Calculated properties

BeSnSb2 (space group I-42d), (114) surface / r²SCAN+rVV10 / γ_surf 0.81 J/m²
CaHf3N4(10-10) (space group P63/mmc) / PBEsol / γ_surf 1.99 J/m²
lithium samarium tungstate(112) (space group I-4) / r²SCAN / γ_surf 0.61 J/m²
BaSr2SiO5(111) (space group I4/mcm) / r²SCAN / γ_surf 1.11 J/m²
Ta4Nb8O28BrF3(011) (space group Cmmm) / r²SCAN (remark: perhaps lowered by a distortion) / γ_surf 0.76 J/m²
PrAg3Te3(11-26) (space group R-3) / r²SCAN / γ_surf 0.34 J/m²
Cs3PrO3(001) (space group C2/m) / r²SCAN / γ_surf 0.25 J/m²
white tin (tin), (100) facet / r²SCAN+rVV10 / γ_surf 0.66 J/m² [observed: Sn (I41/amd): mean surface energy = 0.685 J/m² (at the melting point)]